At the r²SCAN level, a B–B defect pair (B(Ga)–B(Ga)) in wurtzite gallium nitride (charge +1, C1 symmetry, local vibrational mode: the 10th highest of 13 found about its light atoms, in a phonon gap) (remark: its lab check passed, but had no case like this; further local modes may be missing) shows an isotopic shift of the harmonic frequency on replacing both ¹¹B atoms of the defect with ¹⁰B of 3.5 cm-1.